Within rev-vdW-DF2, NH3(ads) on (Al,Co)-terminated CoAl(110) with I preadsorbed at 3.3 nm⁻² (A = 0.91 nm²) is found to have a d(N_ads–Co_surf), shortest of 2.05 angstrom and a longest N-H bond length in the adsorbate of 1.03 angstrom.